Computed values

At the r²SCAN level, orthorhombic titanium tantalum boride Ti₃Ta₂B₆ (Cmmm) shows an Im ε_inter at ħω = 0.5 eV of 44, an Im ε_inter at ħω = 0.75 eV of 22, an Im ε_inter at ħω = 1 eV of 21, an Im ε_inter at ħω = 1.25 eV of 22, an Im ε_inter at ħω = 1.5 eV of 21 and an Im ε_inter at ħω = 2 eV of 17.